Computed values

r²SCAN gives Ti8MnWCo2 [C2/m, No. 12] (+1.5% shear strain between [100] and [010]) a mean NN distance of 2.570 angstrom, a shortest Mn–neighbor distance in the first coordination shell of 2.543 angstrom and a maximum first-shell Mn–neighbour separation r_max of 2.586 angstrom.